fcc Hf
functional: DFT (PBE)
electronic density of states near the Fermi level (within about 0.2 eV): 1.416 states/eV per atom
average Fermi velocity: 4.770 10⁵ m/s
Drude plasma energy ħω_p averaged over directions: 6.563 eV
⟨ρλ⟩ (orientational average): 5.960 10⁻¹⁶ Ω m²

Ti (No. 191)
functional: DFT (PBE)
electronic density of states near the Fermi level (within about 0.2 eV): 0.927 states/eV per atom
average Fermi velocity: 2.328 10⁵ m/s

BaLi₅ (No. 191)
functional: DFT (r2SCAN)
electronic density of states near the Fermi level (within about 0.2 eV): 0.796 states/eV per atom
Voigt–Reuss–Hill shear modulus: 4.38 GPa
Young's modulus E in the Hill approximation: 11.70 GPa
elastic modulus C11: 17.15 GPa
elastic modulus C12: 8.64 GPa
elastic modulus C13: 9.89 GPa

fcc La
functional: DFT (PBE)
electronic density of states near the Fermi level (within about 0.2 eV): 1.945 states/eV per atom
average Fermi velocity: 4.088 10⁵ m/s
Drude plasma energy ħω_p averaged over directions: 5.289 eV
⟨ρλ⟩ (orientational average): 7.955 10⁻¹⁶ Ω m²

AlB2-type TiB₂ (No. 191)
functional: DFT (PBE)
electronic density of states near the Fermi level (within about 0.2 eV): 0.132 states/eV per atom

HfTi₂NbN₄ (No. 187), cell parameters taken from HfZr₂NbN₄
functional: WC
electronic density of states near the Fermi level (within about 0.2 eV): 0.473 states/eV per atom

ScC₂ (No. 191), cell parameters taken from ScB₂
functional: SCAN
electronic density of states near the Fermi level (within about 0.2 eV): 0.458 states/eV per atom
average Fermi velocity: 6.331 10⁵ m/s

NaZnSb (P4/nmm), at 2 GPa
functional: optB86b-vdW
electronic density of states near the Fermi level (within about 0.2 eV): 0.100 states/eV per atom

AuCu3-type MgPd₃, cell parameters taken from TiPd₃
functional: DFT (PBEsol)
electronic density of states near the Fermi level (within about 0.2 eV): 0.936 states/eV per atom
average Fermi velocity: 3.400 10⁵ m/s
Drude plasma energy ħω_p averaged over directions: 6.124 eV
⟨ρλ⟩ (orientational average): 7.286 10⁻¹⁶ Ω m²

rock salt TiC (No. 225), [110], [001] shear strain component = +2.25%
functional: DFT (PBEsol)
electronic density of states near the Fermi level (within about 0.2 eV): 0.151 states/eV per atom
average Fermi velocity: 5.403 10⁵ m/s
Drude plasma energy ħω_p averaged over directions: 3.630 eV
⟨ρλ⟩ (orientational average): 23.09 10⁻¹⁶ Ω m²
energy relative to the unstrained structure: 2.621 meV atom⁻¹
tangential stress: 3.816 GPa

AgCuSn2 (P3m1)
functional: DFT (PBEsol)
electronic density of states near the Fermi level (within about 0.2 eV): 0.440 states/eV per atom
Drude plasma energy ħω_p averaged over directions: 8.357 eV
intraband plasma frequency ω_p (E ∥ ab): 8.364 eV
c-axis Drude plasma frequency: 8.343 eV
⟨ρλ⟩ (orientational average): 7.921 10⁻¹⁶ Ω m²
ρλ perpendicular to the c-axis: 7.866 10⁻¹⁶ Ω m²

hexagonal close-packed Tl, pressure: 1 GPa
functional: DFT (PBEsol)
electronic density of states near the Fermi level (within about 0.2 eV): 0.399 states/eV per atom
average Fermi velocity: 11.96 10⁵ m/s
Voigt–Reuss–Hill shear modulus: 6.87 GPa
Young's modulus E in the Hill approximation: 19.56 GPa
elastic modulus C11: 46.45 GPa
elastic modulus C12: 40.35 GPa
experiment: Tl (P63/mmc) at ambient pressure: shear modulus = 2.67 GPa; Tl (hcp, P63/mmc) at ambient pressure: Young's modulus = 8 GPa; Tl (hexagonal, P63/mmc) at ambient pressure: C11 = 41.9 GPa (single crystal, 298 K), C12 = 35.4 GPa (single crystal, 298 K, adiabatic)